Calculated properties

DFT (r2SCAN) run on ZnAlIO6 (space group P-31c, #163) finished: magnetic moment per atom = 0.00 μ_B/atom
vdW-DF-cx run on Sb7Te (space group R3m, #160) finished: magnetic moment per atom = 0.00 μ_B/atom
an optimally tuned hybrid (PBE-based) run on kotoite-type cadmium orthoborate finished: tuned short-range Hartree–Fock exchange fraction = 29.9 %, mean-square spread of the Wannier orbital chosen for optimal tuning = 0.90 Å²
r2SCANh run on IrTa7Nb7ReO40 (space group Cm, #8) finished: theoretical electronic band gap Eg with SOC included = 1.34 eV, density ρ = 4.91 g/cm^3, E_compound − E_competing phases = 100 meV atom⁻¹
r2SCAN+rVV10 run on RaTiO3 (space group R3m, #160) finished: cell volume per atom = 13.7 Å^3/atom
DFT (r2SCAN) run on AgCu3I4 (space group I-42m, #121) finished: formation energy = -0.21 eV/atom
DFT (r2SCAN) run on TaNbO5(011) (space group Pnma, #62) finished: IP = 7.70 eV
r2SCAN+U run on FeTi3TaO10 (space group C2/m, #12) finished: cell volume per atom = 11.8 Å^3/atom